Simulation summary

Q: What does DFT-PBEsol give for CdHg2MgTe4 [P-42m]?
A: The enthalpy of formation is -0.4 eV per atom.

Q: What does DFT-PBEsol give for BePbSn2Te4 [P2/m]?
A: The Be-site bond length averaged over the 6 nearest neighbours is 2.838 angstrom.

Task: estimate the DFT (r2SCAN) result for Lu2O4Sr [Cmcm] (remark: without LO-TO splitting).
Answer: highest phonon wavenumber at q = 0 (without LO–TO splitting) 621 cm⁻¹

Task: estimate the DFT-PBEsol result for LiRbSe [P-6m2].
Answer: average electron effective mass 0.27 m0